crystal; symmetry; case; method; remark; net magnetic moment μ [μB/atom]
Fe4Al3Si; P4/mmm; -; r2SCAN; doubtful: it relaxed to a cell whose proportions differ from the given one's by over 8%; 0.56
BaIrPdO6; P312; -1.6% biaxial strain in the (0001) plane; HSE06; -; 0.33
Mn2Ge; P63/mmc; -1% biaxial strain in the (0001) plane; r2SCAN; -; 2.11
matlockite-type CeOBr; -; -; PBEsol; -; 0.33
CrGeS2; R-3m; on the lattice of CrSnS2; HSE12s; -; 0.74
AgPd3Ni; C2/c; -; r2SCAN; -; 0.32
monoclinic double perovskite CrSr2SbO6; C2/m; -; optPBE-vdW; -; 0.30
MnMgSe2; Cm; -; DD-r2SCANH; not the ground state; 1.25